Formula	Method	Remark	Segregation energy from the energetically most favorable site in bulk ruthenium (negative if exothermic) [eV]
diffusion of Co along the (11-23)[1-100] symmetric tilt GB in hcp Ru	RPBE	the same calculation in r2SCAN missed its lab check	-0.24